DFT results

formula & case & functional & mean bond length from Ge to Cl [Å] & mean bond length from Ge to water [Å] & number of hydrogen bonds donated to the outer waters & number of hydrogen bonds accepted from the outer waters \\
\hline
aqueous [GeCl2(H2O)] & trigonal pyramidal, singlet & B3LYP-D4/C-PCM with 12 explicit outer waters & 2.369 & 1.986 & 2 & 3 \\